First-principles data

Cr3CN in Cmcm
functional: SevenNet-0 (machine-learned potential)
formation energy: -0.40 eV/atom

tetragonal SnRh5YP2 in P4/mmm, no. 123, Si_Sn defect, substitution level 1/4
functional: hybrid DFT (HSE06)
substitution energy: 0.53 eV

monoclinic CrZr2LaN4 in P2_1/m, no. 11, V_Cr× defect, 32-atom supercell, elemental reference states
functional: DFT (r2SCAN)
formation energy: -0.29 eV

monoclinic Al2O3(010) slab in C2/c, no. 15, slab thickness = 8.6 Å
functional: optB86b-vdW
calculated band gap: 3.51 eV
experiment: bulk Al2O3 (α, corundum, R-3c): band gap 8.75 eV

monoclinic Al2FeLiO6(010) slab in C2/m, no. 12, slab thickness = 12.6 Å
functional: hybrid DFT (HSE06)
remark: not the ground state
largest spin moment on one atom: 2.845 μB

triclinic PtGe2 in P-1, no. 2, V_Pt× defect, 36-atom host supercell
functional: r2SCAN+SOC
density of states within about 0.4 eV of the Fermi level: 0.397 states/eV per atom

hexagonal HCoOCl(11-20) slab in P6_3mc, no. 186, slab thickness = 8.2 Å
functional: DFT (r2SCAN)
magnetic moment: 0.75 μB/atom

tetragonal Pt3Mo in P4/mmm, no. 123
functional: DFT (r2SCAN)
density of states within about 0.4 eV of the Fermi level: 0.782 states/eV per atom

monoclinic Ag4Rb2S3 in C2/m, no. 12, Sb_S defect (site 3 of 3), substitution level 1/12
functional: DFT (PBEsol)
calculated gap between filled and empty levels: 0.000 eV

CdAs2 in I4122, Co substituting for As, 1 in 16
functional: DFT (r2SCAN)
lattice constant c: 4.733 Å
mean distance from the doped site to its 4 nearest neighbours: 2.448 Å
change in volume per atom: -1.272 %

Cd3Zn2SeTe4 in R3m, neutral Te vacancy (site 3 of 4), 40-atom cell
functional: vdW-DF3-opt2
calculated widest gap near the Fermi level: 0.617 eV
calculated gap between filled and empty levels: 0.617 eV

orthorhombic IrTiP in Pnma, no. 62, P_Ti× defect, 24-atom host supercell
functional: BLYP
density of states within about 0.4 eV of the Fermi level: 0.433 states/eV per atom